{"formula": "OH- and H-passivated Ge(100)-2×1 (one of each per dimer, OH lining one side of the row and H the other)", "case": "Si atom (in ClH2Si; bonded to 2 H and Cl, and to O of the surface) of the adsorbed product of the step O-H* + SiH2Cl2 → O-SiH2Cl* + HCl, surface coverage 0.78 nm⁻²", "xc": "HSE06 ΔSCF on r²SCAN+rVV10 geometries", "remark": "its lab check passed, but had no case like this; the product may have lower forms", "EB(Si 2p3/2) (adsorbate-free surface E_vac = 0, calibrated to one experimental line) [eV]": 106.72}
{"formula": "adsorbate-free (100) surface of Si0.5Ge0.5 with p(2×2)-ordered tilted dimers", "case": "Si atom (in Cl3Si; bonded to 3 Cl, and to Ge of the surface) of reacted SiCl4 (split into Cl3Si (on Ge) and Cl (on Si)), surface coverage 0.82 nm⁻²", "xc": "PBEsol ΔSCF on r²SCAN+rVV10 geometries", "remark": "its lab check passed, but had no case like this; one random arrangement of the alloy; other products may be lower", "EB(Si 2p3/2) (adsorbate-free surface E_vac = 0, calibrated to one experimental line) [eV]": 107.08, "Si 2p3/2 binding energy shift relative to the substrate peak [eV]": 2.79}
{"formula": "α-cristobalite SiO2(101) surface with 4.9 single silanol groups per nm²", "case": "Si atom (in C4H12NO3Si; bonded to 2 H and N, and to O of the surface) of the adsorbed product of the step O-SiH2(NEt2)* + O3 → O-SiH2(NEtCHMe-OOOH)* (earlier: SiH2(NEt2)2 binds at O-H and loses NEt2 as HNEt2), surface coverage 0.61 nm⁻²", "xc": "r²SCAN ΔSCF on r²SCAN+rVV10 geometries", "remark": "its lab check passed, but had no case like this; the product may have lower forms", "EB(Si 2p3/2) (adsorbate-free surface E_vac = 0, calibrated to one experimental line) [eV]": 107.25, "Si 2p3/2 binding energy shift relative to the substrate peak [eV]": -1.39, "Si 2p3/2 BE shift from the substrate line (initial-state part only) [eV]": -1.19, "Si 2p3/2 core-level shift from the substrate line (final-state part only) [eV]": -0.20}
{"formula": "clean α-Al2O3(0001)", "case": "Si atom (bonded to 3 O of the surface) of reacted SiCl2 (split into Si (on O) and 2 × Cl (on Al)), surface coverage 0.73 nm⁻²", "xc": "r²SCAN ΔSCF on r²SCAN+rVV10 geometries", "remark": "its lab check passed, but had no case like this; other products may be lower", "EB(Si 2p3/2) (adsorbate-free surface E_vac = 0, calibrated to one experimental line) [eV]": 106.33}
{"formula": "pristine p(2×2)-reconstructed Si(100) with buckled dimers", "case": "surface Si atom (bonded to 3 Si, and to Ta of the adsorbate; 0.2 Å below the adsorbate-free surface's top heavy atom) beside reacted Ta(NtBu)(NEt2)3 (split into C12H29N3Ta (on Si) and C4H10N (on Si)), surface coverage 0.42 nm⁻²", "xc": "HSE06 ΔSCF on r²SCAN+rVV10 geometries", "remark": "its lab check passed, but had no case like this; other products may be lower", "EB(Si 2p3/2) (adsorbate-free surface E_vac = 0, calibrated to one experimental line) [eV]": 104.50, "Si 2p3/2 binding energy shift relative to the substrate peak [eV]": 0.21}
{"formula": "(0001)-oriented β-Si3N4 with 6.0 F per nm² and 6.0 NH per nm²", "case": "surface Si atom (bonded to 3 N, and to C of the adsorbate; 1.2 Å below the adsorbate-free surface's top heavy atom) beside reacted AlEt3 (split into C4H10AlF (with F from the slab, on F) and C2H5 (on Si)), surface coverage 0.67 nm⁻²", "xc": "PBEsol ΔSCF on r²SCAN+rVV10 geometries", "remark": "its lab check passed, but had no case like this; other products may be lower", "EB(Si 2p3/2) (adsorbate-free surface E_vac = 0, calibrated to one experimental line) [eV]": 106.29, "Si 2p3/2 binding energy shift relative to the substrate peak [eV]": -0.34}
{"formula": "AlN(0001), with three F for every four top Al atoms", "case": "Si atom (bonded to 3 C and Cl) of intact adsorbed SiMe3Cl, coverage 1.00 per nm²", "xc": "PBEsol ΔSCF on r²SCAN+rVV10 geometries", "remark": "its lab check passed, but had no case like this; the slab has an unscreened polarization field; the slab's own field lowers the top's lines by roughly 0.55 eV against the substrate's; at best metastable, as a reacted form is lower; a bond of the surface opens", "EB(Si 2p3/2) (adsorbate-free surface E_vac = 0, calibrated to one experimental line) [eV]": 107.93}
{"formula": "bare Cu(111)", "case": "Si atom (in SiH3; bonded to 3 H, and to 3 Cu of the surface) of the adsorbed product of the step SiH3(NiPr2) → SiH3* + NiPr2*, coverage 1.14 per nm²", "xc": "PBEsol ΔSCF on r²SCAN+rVV10 geometries", "remark": "its lab check passed, but had no case like this; the product may have lower forms", "Si 2p3/2 core-level binding energy (CLBE, Fermi-level reference, aligned to one measured peak) [eV]": 99.71}
{"formula": "F/a-HfO2 at 6.7 F atoms nm⁻²", "case": "Si atom (in Cl3Si; bonded to 3 Cl, and to O of the surface) of reacted SiCl4 (split into Cl3Si (on O) and Cl (on Hf)), surface coverage 0.84 nm⁻²", "xc": "HSE06 ΔSCF on r²SCAN+rVV10 geometries", "remark": "its lab check passed, but had no case like this; one small patch, and a learned potential made the glass; the surface is metastable, as it has a lower form; other products may be lower", "EB(Si 2p3/2) (adsorbate-free surface E_vac = 0, calibrated to one experimental line) [eV]": 109.10}
{"formula": "clean TiN(100) surface", "case": "Si atom (in SiH3; bonded to 3 H, and to 2 Ti of the surface) of the adsorbed product of the step SiH4 → SiH3* + H*, surface coverage 0.86 nm⁻²", "xc": "PBEsol ΔSCF on r²SCAN+rVV10 geometries", "remark": "its lab check passed, but had no case like this; the program warned about the relaxation's electronic state; the product may have lower forms", "Si 2p3/2 core-level binding energy (CLBE, Fermi-level reference, aligned to one measured peak) [eV]": 99.68}
{"formula": "hydroxylated anatase TiO2(001) surface (4.7 terminal OH/nm²)", "case": "Si atom (in Cl3Si; bonded to 3 Cl, and to O of the surface) of the adsorbed product of the step O-H* + SiCl4 → O-SiCl3* + HCl, surface coverage 0.78 nm⁻²", "xc": "HSE06 ΔSCF on r²SCAN+rVV10 geometries", "remark": "its lab check passed, but had no case like this; the real surface's full reconstruction is left out; the product may have lower forms", "EB(Si 2p3/2) (adsorbate-free surface E_vac = 0, calibrated to one experimental line) [eV]": 108.86}
{"formula": "bare, unpassivated (-111) surface of the monoclinic polymorph of ZrO2", "case": "Si atom (in C2H6ClSi; bonded to 2 C and Cl, and to O of the surface) of reacted SiMe2Cl2 (split into C2H6ClSi (on O and Zr) and Cl (on Zr)), surface coverage 0.75 nm⁻²", "xc": "HSE06 ΔSCF on r²SCAN+rVV10 geometries", "remark": "its lab check passed, but had no case like this; other products may be lower", "EB(Si 2p3/2) (adsorbate-free surface E_vac = 0, calibrated to one experimental line) [eV]": 107.08}
{"formula": "bare Mo(110) surface", "case": "Si atom (bonded to F and 3 C) of intact adsorbed SiMe3F, surface coverage 0.89 nm⁻²", "xc": "RPBE ΔSCF on r²SCAN+rVV10 geometries", "remark": "its lab check passed, but had no case like this; at best metastable, as a reacted form is lower; the hole is probably overscreened in this small cell", "Si 2p3/2 core-level binding energy (CLBE, Fermi-level reference, aligned to one measured peak) [eV]": 101.93}
{"formula": "clean In0.5Ga0.5As(110) surface", "case": "Si atom (bonded to 2 N and 2 C) of intact adsorbed SiMe2(NMe2)2, surface coverage 0.69 nm⁻²", "xc": "PBEsol ΔSCF on r²SCAN+rVV10 geometries", "remark": "its lab check passed, but had no case like this; the alloy is an ordered stand-in", "EB(Si 2p3/2) (adsorbate-free surface E_vac = 0, calibrated to one experimental line) [eV]": 106.12}
{"formula": "clean (010)-oriented NiSi surface (Pnma convention, b shorter than a and c)", "case": "surface Si atom (bonded to 4 Ni and Si, and to Si of the adsorbate; 0.2 Å above the adsorbate-free surface's top heavy atom; one of 2 alike) beside intact adsorbed SiF2, surface coverage 0.89 nm⁻²", "xc": "r²SCAN ΔSCF on r²SCAN+rVV10 geometries", "remark": "its lab check passed, but had no case like this; the thin slab distorts; the surface is metastable, as it has a lower form; at best metastable, as a reacted form is lower", "Si 2p3/2 core-level binding energy (CLBE, Fermi-level reference, aligned to one measured peak) [eV]": 99.01, "Si 2p3/2 binding energy shift relative to the substrate peak [eV]": -0.56, "Si 2p3/2 BE shift from the substrate line (initial-state part only) [eV]": -0.55, "Si 2p3/2 core-level shift from the substrate line (final-state part only) [eV]": -0.01}
{"formula": "bare cubic TaN(100), distorted", "case": "Si atom (bonded to 3 H and N, and to N of the surface) of intact adsorbed trisilylamine, coverage 0.65 per nm²", "xc": "r²SCAN ΔSCF on r²SCAN+rVV10 geometries", "remark": "its lab check passed, but had no case like this; the thin slab distorts; the surface is metastable, as it has a lower form; the slab is probably too thin, so it may be 0.4 eV off; at best metastable, as a reacted form is lower; a bond of the surface opens", "Si 2p3/2 core-level binding energy (CLBE, Fermi-level reference, aligned to one measured peak) [eV]": 101.96}
{"formula": "bare Pd(111) surface", "case": "Si atom (in SiH; bonded to H, and to 3 Pd of the surface) of reacted SiH2I2 (split into SiH (on Pd), H (on Pd) and 2 × I (on Pd)), surface coverage 0.95 nm⁻²", "xc": "r²SCAN ΔSCF on r²SCAN+rVV10 geometries", "remark": "its lab check passed, but had no case like this; other products may be lower", "Si 2p3/2 core-level binding energy (CLBE, Fermi-level reference, aligned to one measured peak) [eV]": 99.42}
{"formula": "bare Rh(111) surface", "case": "Si atom (in C3H9Si; bonded to 3 C, and to Rh of the surface) of the adsorbed product of the step SiMe3(NMe2) → SiMe3* + NMe2*, surface coverage 1.01 nm⁻²", "xc": "r²SCAN ΔSCF on r²SCAN+rVV10 geometries", "remark": "its lab check passed, but had no case like this; the product may have lower forms", "Si 2p3/2 core-level binding energy (CLBE, Fermi-level reference, aligned to one measured peak) [eV]": 99.05}
{"formula": "clean CoSi2(111) with the surface stacking sequence Si/Co/Si", "case": "surface Si atom (bonded to 3 Co and 2 Si, and to Br and Ti of the adsorbate; 0.1 Å below the adsorbate-free surface's top heavy atom) beside reacted TiBr4 (split into Br3Ti (on Co and Si) and Br (on Co and Si)), surface coverage 0.91 nm⁻²", "xc": "RPBE ΔSCF on r²SCAN+rVV10 geometries", "remark": "its lab check passed, but had no case like this; other products may be lower", "Si 2p3/2 core-level binding energy (CLBE, Fermi-level reference, aligned to one measured peak) [eV]": 99.54, "Si 2p3/2 binding energy shift relative to the substrate peak [eV]": 0.04}
{"formula": "bare Ru(0001)", "case": "Si atom (in Cl3Si; bonded to 3 Cl, and to Ru of the surface) of the adsorbed product of the step SiCl4 → SiCl3* + Cl*, coverage 0.99 per nm²", "xc": "RPBE ΔSCF on r²SCAN+rVV10 geometries", "remark": "its lab check passed, but had no case like this; the product may have lower forms", "Si 2p3/2 core-level binding energy (CLBE, Fermi-level reference, aligned to one measured peak) [eV]": 101.31}
{"formula": "bare C54-TiSi2(001)", "case": "surface Si atom (bonded to Si and 4 Ti, and to Hf of the adsorbate; 0.2 Å below the adsorbate-free surface's top heavy atom) beside intact adsorbed HfCp(NMe2)3, coverage 0.64 per nm²", "xc": "r²SCAN ΔSCF on r²SCAN+rVV10 geometries", "remark": "its lab check passed, but had no case like this; the thin slab distorts; the surface is metastable, as it has a lower form; partly dissociated, with a bond stretched by over 18%; at best metastable, as a reacted form is lower", "Si 2p3/2 core-level binding energy (CLBE, Fermi-level reference, aligned to one measured peak) [eV]": 99.09, "Si 2p3/2 binding energy shift relative to the substrate peak [eV]": 0.12, "Si 2p3/2 BE shift from the substrate line (initial-state part only) [eV]": 0.14, "Si 2p3/2 core-level shift from the substrate line (final-state part only) [eV]": -0.02}
{"formula": "amorphous InGaZnO4 surface at a coverage of 6.9 OH per nm²", "case": "Si atom (in a molecule with no bond to the surface; bonded to 3 H and N) of intact adsorbed SiH3(NiPr2), surface coverage 0.86 nm⁻²", "xc": "HSE06 ΔSCF on r²SCAN+rVV10 geometries", "remark": "its lab check passed, but had no case like this; one small patch, and a learned potential made the glass; the surface is metastable, as it has a lower form", "EB(Si 2p3/2) (adsorbate-free surface E_vac = 0, calibrated to one experimental line) [eV]": 105.77}